DFT results

Compound, Symmetry, Theory, Result
Mn6FeCo, P4/mmm, r2SCAN+DMFT at 600 K with a fixed double counting, "visible light transmittance of a 10 nm metal film (DMFT) 17 %; band gap in the paramagnetic state (DMFT optics) 0.0 eV; ratio of DMFT to DFT optical spectral weight up to 0.5 eV 57 %; absorption coefficient at a wavelength of 5000 nm from dynamical mean-field theory 34.2 per μm; 5000 nm optical reflectivity within DMFT 87 %; solar-weighted absorptance of a smooth, flat surface from dynamical mean-field theory 29.8 %"
ZnMn2S4, Fd-3m, "Meep, on r2SCAN", ER of the wire-grid polarizer (WGP) at 248 nm 25.1 dB; optical transmission through the wire-grid polarizer (WGP) at 248 nm 46 %